bare Rh(111), band of the C-C stretch of CH bonded to two C and Rh (mixed with the skeletal bend at Rh bonded to two C and 9 Rh; the 2nd highest in wavenumber of 3 such; one mode per cell) at the reacting site after the step RuCp2 → Ru(C5H5)* + C5H5*, 1.0 nm² cell; rev-vdW-DF2 (remark: not checked against measurements; the product may have lower forms); integrated IR absorption intensity per cell, polarised along the surface normal 0.6 km/mol
GaP (F-43m) with Ge replacing 1.56% of the Ga atoms (3.9×10²⁰ cm⁻³), neutral dopants on a regular lattice, r2SCAN cell of the dopant-free crystal, SOC off; TASK on r2SCAN geometries (remark: not checked against measurements; its carriers are neither clearly free nor bound); calculated mean energy of the majority-spin in-gap impurity band above the valence band maximum 2.25 eV; calculated lower edge of the majority-spin in-gap impurity band relative to the VBM 1.97 eV; calculated top of the majority-spin in-gap impurity band relative to the VBM 2.34 eV; occupancy of the majority-spin in-gap impurity band 55 %; Ge site-projected character of the majority-spin impurity band (IB) within the bandgap 24 %; contribution of the atoms neighboring Ge to the majority-spin in-gap impurity band 35 %